Crystal  Symmetry  Case  Method  Remark  Result
ordered CdS$_{0.25}$Se$_{0.75}$  P$\bar{4}$m2  -  PBEsol  without LO-TO splitting  highest phonon wavenumber at q = 0 (without LO–TO splitting) 258 cm^-1
CrTi$_{2}$  Cmcm  +1.2% uniaxial strain along [010]  r²SCAN  -  distance from Ti to its farthest first-shell neighbor 3.059 angstrom; average transverse strain -0.396 %
Y$_{6}$C$_{3}$Se$_{2}$S  C2/m  -  r²SCAN  -  lattice parameter a 6.504 angstrom; b-axis length 11.26 angstrom; c lattice constant 6.847 angstrom; D$_{calc}$ 5.301 g/cm3; average distance from each atom to its closest neighbor 2.620 angstrom; conventional-cell β 108.4 °
SnPbS$_{3}$  C2/m  -  HSE06  -  lowest zone-centre optic mode frequency (negative when imaginary) -39.00 cm^-1